Computed values

| Formula | System | Theory | Remark | Result |
|---|---|---|---|---|
| single Cu-for-Ni substitution in the outermost atomic layer of the Ni-terminated (100) facet of δ-Ni2Si | indexed with b < a < c | RPBE on rescaled rev-vdW-DF2 geometries | the same calculation in rev-vdW-DF2 missed its lab check on pure metals; the clean slab may be magnetic | substitution energy of Cu for Ni relative to solid Cu and ferromagnetic bulk Ni 0.15 eV |
| O substituting for one W atom at a depth of 1.5 Å in W(100) | O moves off-site on relaxation | r2SCAN+rVV10 on rescaled rev-vdW-DF2 geometries | the same calculation in rev-vdW-DF2 missed its lab check on pure metals; metastable, as a structure with a displaced host atom lies over 1 eV lower | substitution energy of O for W (O referenced to gas-phase H2O minus H2, W to solid W) 0.97 eV; segregation energy ΔE_seg referenced to a like site 4.6 Å beneath the surface (negative values favour this site) -2.65 eV |